DFT results

formula; symmetry; case; method; remark; result
MnSi₂ (manganese disilicide); Cmce; (110) slab; r2SCAN; -; vacuum work function 4.94 eV
copper scandium oxide (CuSc₅O₈); F4̄3m; (100) slab; r2SCAN; -; ionization energy 3.46 eV
Nb2C; Pnma; interstitial H; r2SCAN; -; "binding energy of an extra hydrogen atom to the host lattice 0.65 eV; volume change on inserting one H atom 1.8 Å3; difference in total cell magnetic moment (with minus without one interstitial H atom) 0.00 Bohr magnetons"
Ca₃O₁₀Si₂U; C2/m; -; HSE06; -; net magnetic moment μ 0.00 μ_B/atom
nickel iridium germanide (NiIrGe₂); P2₁/c; (010) slab, sites: 2; the study of adsorption in the RPA (on RPBE's orbitals and structures); -; RPA energy of H at the top site relative to its most stable non-top site 0.18 eV
indium gallium oxide (In₄Ga₂O₉); C2/m; (100) slab; r2SCAN; -; specific surface energy 0.63 J m-2
BCNbTa; Cmcm; -; PBEsol; -; formation enthalpy -0.74 eV atom⁻¹
Li23N8H; P3m1; (10-10) surface; r2SCAN; may be polar; specific surface energy 1.34 J m-2